formula	symmetry	functional	remark	E_f [eV per atom]
Ti3Hf3Ge2Si	P-62m	r²SCAN	-	-0.79
Y2CoNi3Si2Ge2	I212121	PBEsol	-	-0.82
Au5Pt5Ba2	Pmmm	r²SCAN	-	-0.57
Bi2InSbSTe5	Pm	PET-OMAD-S+D3(BJ) (machine-learned potential)	-	-0.24
Ba3SrAu8Al4Sn4	I4mm	PBEsol	-	-0.64
Ti6CON	P42nm	HSE06	-	-1.39
Cu2HgSnSeS3	Cm	HSE06	-	-0.39
Pd2LiAu4	Immm	PBEsol	-	-0.22
Sn2SiGe5C2	Cm	PET-OMAD-S (machine-learned potential)	-	0.44
Co4Nb4Si3Ge	P-43m	PBEsol	-	-0.67
Cu4PdSc	F-43m	PBEsol	-	-0.35
Bi2Sc6SbSe3	C2/m	HSE06	-	-1.32
Zr2O	Pnnm	r2SCAN+D3(BJ)-ATM	-	-2.00
ZnPb3SSe3	Amm2	WC	-	-0.48
Ni4IrTa	F-43m	LDA	doubtful: it includes the strain energy of another functional's geometry	-0.33
Mn4GaAl5	C2/m	BLYP	doubtful: it includes the strain energy of another functional's geometry	-0.24
MoHf5N6	P-62m	rev-vdW-DF2	doubtful: it includes the strain energy of another functional's geometry	-1.78
TaTi2Si4Ge2	C2	WC	doubtful: it includes the strain energy of another functional's geometry	-0.54
PtIrGe4	I41/amd	r2SCAN+rVV10+SOC	doubtful: it includes the strain energy of another functional's geometry	-0.26
YGe3	Cmcm	PBEsol	-	-0.54
Ag2Cd2Pt	Cm	PET-OMat-S (machine-learned potential)	-	-0.13
Ni5Ti3	P4/mmm	HSE06	doubtful: it includes the strain energy of another functional's geometry	-0.40
Bi3Ti8Hf4Sb	Cm	PET-MAD-S 1.6 (machine-learned potential)	-	-0.24
PdPtTe4	C2/m	BEEF-vdW	doubtful: it includes the strain energy of another functional's geometry	-0.30